Q: What does ωB97M-V//r2SCAN+rVV10 give for the reaction GaCl3(g) + H* → GaCl2* + HCl(g) (exchange with a surface group; the two bonds swap partners) at a surface Ge atom on Ge(110) surface with H termination (1.36 nm² cell) (remark: not checked against measurements)?
A: The activation barrier (from the adsorbed state) is 1.62 eV, the transition-state energy (relative to the separated reactants) is 0.98 eV, the reverse barrier (from the adsorbed products) is 1.13 eV and the overall barrier (largest rise from any state to a later one, desorption included) is 1.62 eV.

Q: What does RPBE//r2SCAN+rVV10 give for the reaction O-Co(iPr-amd)* + N2H4 → O-Co(NHNH2)* + HiPr-amd (co-reactant's ligand exchange; following O-H* + Co(iPr-amd)2 → O-Co(iPr-amd)* + HiPr-amd; the grafted Co is bonded to one O and one OH of the surface; iPr-amd = N,N'-diisopropylacetamidinato) on α-cristobalite SiO2(101) with 4.9 single silanols per nm² (1.63 nm² cell) (remark: r2SCAN+rVV10 missed its lab check on barriers; the reference surface isn't in its lowest form; the reference surface relaxed to a lower form)?
A: The activation barrier (from the adsorbed state) is 0.25 eV, the transition-state energy (relative to the separated reactants) is -0.27 eV, the reverse barrier (from the adsorbed products) is 0.21 eV and the overall barrier (largest rise from any state to a later one, desorption included) is 0.26 eV.

Task: estimate the rev-vdW-DF2//r2SCAN+rVV10 result for the etch step (*Si)2SiI2 → the surface without it + SiI2(g) (SiI2 leaving; once the site has reacted with 1 HI) on slab of Si(111) whose top-layer atoms are each capped with one H (1.15 nm² cell) (remark: r2SCAN+rVV10 missed its lab check on barriers; the saddle may be that of another motion).
Answer: activation barrier 2.03 eV and overall barrier (largest rise from any state to a later one, desorption included) 2.61 eV

Q: What does r2SCAN+rVV10 give for the etch step (*N)2(*NH)Si(NH2) + HF(g) + HF(g) → (*N)2(*NH)SiF + HF(g) + NH3(g) (HF replacing NH2, with a second HF as the proton's relay) on NH₂/NH-terminated β-Si₃N₄(0001) (6.0 and 6.0 nm⁻², respectively) (1.50 nm² cell) (remark: this method missed its lab check on barriers; a higher saddle may lie on the way; the saddle covers only a later part of the step)?
A: The activation barrier (from the adsorbed state) is 1.15 eV.

Task: estimate the HSE06-D3(BJ)//r2SCAN+rVV10 result for the reaction O-H* + ZrCl4 → O-ZrCl3* + HCl (first ligand exchange) on hydroxylated anatase TiO2(001), with 4.7 terminal OH per nm² (1.28 nm² cell) (remark: r2SCAN+rVV10 missed its lab check on barriers).
Answer: activation barrier (from the adsorbed state) 0.76 eV, transition-state energy (relative to the separated reactants) -0.78 eV and overall barrier (largest rise from any state to a later one, desorption included) 1.19 eV

Task: estimate the rev-vdW-DF2//r2SCAN+rVV10 result for the etch step (*Si)SiCl3 + *Ge-Cl → *Si-*Ge + SiCl4(g), where the two that stay were already bonded before the step (SiCl4 leaving, with a neighbour's Cl; once the site has reacted with 2 HCl) on Si₀.₅Ge₀.₅(100)(2×1) with two Cl per dimer (one on each atom) (at the Si that starts bonded to Cl at 2.04, Cl at 2.04, Cl at 2.04 and Si at 2.38 Å, whose 2.38 Å bond breaks, 1.22 nm² cell) (remark: r2SCAN+rVV10 missed its lab check on barriers; includes the strain of a crowded layer; one random arrangement of the alloy).
Answer: activation barrier 1.20 eV

Q: What does RPBE//r2SCAN+rVV10 give for the reaction Ga(CH3)3(g) → Ga(CH3)2* + CH3* (dissociative adsorption; Ga(CH3)2 goes to the N atom and CH3 to the In atom) at two bonded surface atoms (bare In and bare N) on clean (11-20) face of InN (1.40 nm² cell) (remark: r2SCAN+rVV10 missed its lab check on barriers; a barrierless path may exist)?
A: The activation barrier (from the adsorbed state) is 0.07 eV, the transition-state energy (relative to the separated reactants) is -0.28 eV and the reverse barrier is 0.50 eV.

Task: estimate the HSE06-D3(BJ)//r2SCAN+rVV10 result for the etch step CH3Cl(g) → CH3 (on 1 O) + Cl (on 1 Al) (CH3Cl breaking its C-Cl bond) on adsorbate-free α-Al₂O₃(1-102) (1.22 nm² cell) (remark: not checked against measurements).
Answer: activation barrier (from the adsorbed state) 1.75 eV, transition-state energy (relative to the separated reactants) 0.93 eV and reverse barrier 2.16 eV

Q: What does HSE06-D3(BJ)//r2SCAN+rVV10 give for the reaction O-H* + AlMe3 → O-AlMe2* + CH4 (first ligand exchange) on hydroxylated (111) surface of bixbyite-type Y₂O₃, bearing 3.1 bridging OH groups per square nanometre (1.94 nm² cell) (remark: r2SCAN+rVV10 missed its lab check on barriers; a lower path may exist)?
A: The activation barrier (from the adsorbed state) is 1.51 eV, the transition-state energy (relative to the separated reactants) is -1.42 eV and the reverse barrier (from the adsorbed products) is 0.88 eV.

Task: estimate the HSE06-D3(BJ)//r2SCAN+rVV10 result for the etch step ClF3(g) → ClF (on 1 O) + 2 F (each on 1 W) (ClF3 breaking its Cl-F bond) on bare (001) surface of monoclinic WO₃ (1.08 nm² cell) (remark: not checked against measurements; the saddle covers only part of the step; the saddle may be that of another motion).
Answer: activation barrier (from the adsorbed state) 1.18 eV, transition-state energy (relative to the separated reactants) 0.59 eV and reverse barrier 1.82 eV

Task: estimate the r2SCAN+rVV10 result for the reaction O-H* + AlCl3 → O-AlCl2* + HCl (first ligand exchange) on hydroxyl-covered β-Ga₂O₃(010) surface bearing 5.8 terminal and 5.8 bridging OH groups nm⁻² (1.37 nm² cell) (remark: this method missed its lab check on barriers; a lower path may exist; the saddle may be that of another motion).
Answer: activation barrier (from an intermediate) 1.16 eV, transition-state energy (relative to the separated reactants) -2.06 eV and reverse barrier (from an intermediate) 1.08 eV